Simulation summary

Task: estimate the DFT (LDA) result for Rh5Co (space group #10) (spins up-up-down).
Answer: calculated band gap 0.00 eV

Task: estimate the rMS-RPBEl result for Ti2SiMoC4 (space group #156) (-3% biaxial strain in the (0001) plane).
Answer: density of states within about 0.4 eV of the Fermi energy 0.345 states/eV per atom

Q: What does DFT (r2SCAN) give for Rb4PtAs2 (space group #166)?
A: The V/N is 40.1 Å3/atom.

Task: estimate the DFT-PBEsol result for Be3N2 (space group P63/mmc) (+3% biaxial strain in the (0001) plane).
Answer: mh* (harmonic average over directions) 0.777 m_e, strain energy per atom 19.68 meV per atom and average in-plane stress (tensile positive) 14.99 GPa